Experimentally, unstrained PbTe (rocksalt, Fm-3m) has a smallest direct gap of 0.32 eV (300 K, direct). We ran r2SCAN+rVV10 on rock-salt PbTe (+3.6% [111] uniaxial strain) and found that its theoretical minimum direct band gap is 0.956 eV.
When D1a WNi4 is calculated with DFT-PBEsol, the basal-plane ρe-ph at 300 K is 32.34 uOhm cm, the phonon resistivity ρph parallel to c at T = 300 K is 19.54 uOhm cm, the dimensionless electron–phonon coupling λel-ph is 0.215 and the electron MFP at 300 K is 5.028 nm.
When orthorhombic HfGeO4 (Pmmm) is calculated with DFT-PBEsol, the average electron effective mass is 0.27 mₑ.
We ran r2SCAN+D3(BJ) on TiRhGa (P63/mmc) and found that its volume per atom is 14 Å³ per atom.
We ran DFT-r2SCAN on triclinic GaBiSSe3 (P1) and found that its average electron effective mass is 0.38 mₑ.
When trigonal HfTi2SnC4 (P3m1) is calculated with DFT-r2SCAN, the calculated density is 6.369 g cm⁻³, the nearest-neighbor distance averaged over all atoms is 2.076 angstrom, the cell parameter a is 3.527 angstrom, the lattice constant c is 10.67 angstrom and the avg. NN distance at the Sn site (4 neighbors) is 2.168 angstrom.
When monoclinic ordered PbSe0.5S1.5 (Pm) is calculated with GLLB-SC, the average electron effective mass is 0.68 mₑ.
We ran DFT-r2SCAN on tetragonal Zn2Sc2Zr (I4/mmm) (at the lattice parameters of Mg2Sc2Zr) and found that its nearest-neighbor distance averaged over all atoms is 3.065 angstrom and its avg. NN distance at the Zn site (12 neighbors) is 3.097 angstrom.
When B3Al2N3P2 (R3m) is calculated with HISS, the density of states within about 0.2 eV of the Fermi energy is 0.088 states/eV per atom.
We ran SevenNet-l3i5 (machine-learned potential) on orthorhombic HfNiPtPd (Pmmm) (remark: without LO-TO splitting) and found that its top zone-centre optical mode is 224 1/cm.
When tetragonal TiIrGa5 (P4/mmm) is calculated with PET-OMat-S (machine-learned potential), the shear modulus (VRH average) is 37.72 GPa, the aggregate Young's modulus Y (VRH) is 100.9 GPa, the elastic constant C11 is 166.4 GPa, the elastic constant C12 is 58.78 GPa, the elastic constant C13 is 80.75 GPa and the elastic constant C33 is 159.8 GPa.
When hexagonal Ta4N2PAs (P-6m2) is calculated with DFT-PBEsol, the lowest Γ-point phonon frequency excluding acoustic modes (imaginary reported as negative) is 72.72 1/cm.